First-principles data

At the scalar-relativistic Hartree-Fock level, a pair of neutral Ar and Pb atoms in vacuum (lowest electronic state found, head-on collision, vs. center-of-mass energy) (remark: not checked against measurements; lacks spin-orbit coupling, which matters here) shows a distance of closest approach at 1 eV of 2.502 Å, a distance of closest approach at 3 eV of 2.173 Å, a distance of closest approach at 10 eV of 1.818 Å, a distance of closest approach at 30 eV of 1.502 Å and a distance of closest approach at 100 eV of 1.164 Å.